Simulation summary

crystal & space group & functional & VRH shear modulus G [GPa] & E$_{VRH}$ [GPa] & ω$_{max}$(Γ) of the simulation cell [cm-1] & Poisson's ratio from the Hill-averaged bulk and shear moduli & isotropic aggregate V$_{P}$ [km/s] & isotropic aggregate V$_{S}$ [km/s] \\
\hline
ScCo$_{2}$Mg & #63 & MACE-MPA-0 (machine-learned potential) & 48.04 & 125.0 & 300.9 & 0.301 & 5.637 & 3.007 \\